## Pb2 S1 Se1 (space group R$\bar{3}$m, #166), +3% isotropic strain within the (11$\bar{2}$0) plane
DFT (PBEsol) results
remark: without LO-TO splitting
highest optical phonon frequency at Γ: 186 cm⁻¹

## LaYO3 (space group P3m1)
MACE-MPA-0+D3(BJ) (machine-learned potential) results
remark: without LO-TO splitting
highest optical phonon frequency at Γ: 467 cm⁻¹

## Ga1 In1 Se2, sheet, biaxial in-plane strain ε = +1.5%
DFT (PBEsol) results
remark: without LO-TO splitting
highest optical phonon frequency at Γ: 266 cm⁻¹

## Ba1 Ir6 Si4 Ti1 (space group P6/mmm, #191)
MACE-MPA-0 (machine-learned potential) results
remark: without LO-TO splitting
highest optical phonon frequency at Γ: 469 cm⁻¹

## Co1 O6 Ru1 V2 (space group R3, #146)
PET-OMat-S (machine-learned potential) results
remark: without LO-TO splitting
highest optical phonon frequency at Γ: 561 cm⁻¹

## Ba2 Ca1 O9 Sn3 (space group Cmmm, #65)
rigid-ion Morse (force field) results
remark: without LO-TO splitting
highest optical phonon frequency at Γ: 786 cm⁻¹

## Ag1 Br2 Cu1 (space group P$\bar{4}$m2, #115), fixed AgCuCl$_{2}$ cell
vdW-DF-cx results
remark: doubtful: it relaxed to a cell whose proportions differ from the given one's by over 8%; without LO-TO splitting
highest optical phonon frequency at Γ: 215 cm⁻¹

## Li5 Na1 P2 (space group P3m1, #156)
DFT-LDA results
remark: without LO-TO splitting
highest optical phonon frequency at Γ: 480 cm⁻¹

## Sb1 Se3 (space group P4/mmm, #123), sheared by +1.8% between the [001] and [100] axes
DFT (PBEsol) results
remark: without LO-TO splitting
highest optical phonon frequency at Γ: 119 cm⁻¹

## K1 La1 O6 Ti2 (space group Amm2, #38)
SevenNet-l3i5+D3(BJ) (machine-learned potential) results
remark: without LO-TO splitting
highest optical phonon frequency at Γ: 740 cm⁻¹

## InAlPAs (space group Pmm2), on the lattice of InGaPAs
MACE-MPA-0 (machine-learned potential) results
remark: without LO-TO splitting
highest optical phonon frequency at Γ: 371 cm⁻¹

## HfS2, sheet
DFT (PBEsol) results
remark: without LO-TO splitting
highest optical phonon frequency at Γ: 324 cm⁻¹

## Ag1 Au1 Zn2 (space group Fm$\bar{3}$m, #225)
DFT (PBEsol) results
remark: without LO-TO splitting
highest optical phonon frequency at Γ: 156 cm⁻¹

## Cd1 O4 Sn2 Zn1 (space group P4/mmm, #123)
SevenNet-0 (machine-learned potential) results
remark: without LO-TO splitting
highest optical phonon frequency at Γ: 273 cm⁻¹

## orthorhombic sodium hydroxide, -4.5% uniaxial deformation along [010], cell otherwise fixed
DFT (PBE) results
remark: without LO-TO splitting
highest optical phonon frequency at Γ: 3711 cm⁻¹

## Li$_{2}$GeO$_{3}$ (lithium metagermanate) (space group Cmc2$_{1}$, #36)
rigid-ion Morse (force field) results
remark: without LO-TO splitting
highest optical phonon frequency at Γ: 912 cm⁻¹